When VCuAl [No. 129] is calculated with DFT-HSE06, the N(E) within ~0.2 eV of EF is 0.350 states/eV per atom. When Ca2YAgSe4 [No. 10] is calculated with DFT-r2SCAN, the hole effective mass (harmonic mean over directions) is 0.573 m0. When LaNbSe4 [I41/a] is calculated with DFT-r2SCAN, the density is 5.271 g/cm^3, the average nearest-neighbour interatomic distance is 2.529 Å, the length of lattice vector a is 6.734 Å, the c is 15.22 Å and the mean radius of the first coordination shell around the selenium site is 2.414 Å. When NbMo3 [P42/mmc] is calculated with DFT-HSE06, the E_form is 0.10 eV/atom. We ran DFT-PBEsol on Pb5STe4 [No. 160] and found that its calculated E_gap is 0.29 eV. When Mg2In [No. 59] is calculated with MACE-MPA-0 (machine-learned potential) (remark: without LO-TO splitting), the maximum zone-center phonon frequency (no LO-TO splitting) is 235 cm⁻¹. When Ba2AuAs [No. 160] is calculated with DFT-PBEsol, the electron effective mass is 0.37 m0. We ran DFT-HSE06 on B2 VRu (-1.5% biaxial strain in the (110) plane) and found that its calculated E_gap is 0.00 eV. As measured, unstrained VRu (CsCl type, Pm-3m) has a band gap of 0 eV (a metal, no gap).